With DD-PBE0 on HSE06 geometries, we obtain for Fe substituting for Si (Fe_Si) in β-Si3N4 (charge -2, spin 2, about Cs symmetry, nucleus: N with 2 Si at 1.64 to 1.65 Å and 1 Fe at 1.95 Å, 1.95 Å from the atom with the most spin, mean of 2 alike) an isotropic ¹⁴N hyperfine coupling a of 1.39 MHz, an axial ¹⁴N hyperfine coupling b (A∥ = a + 2b) of -0.50 MHz, a quadrupole coupling eQVzz/h of ¹⁴N of 1.11 MHz and a net spin on the atom (in its Voronoi cell) of 0.065 electrons.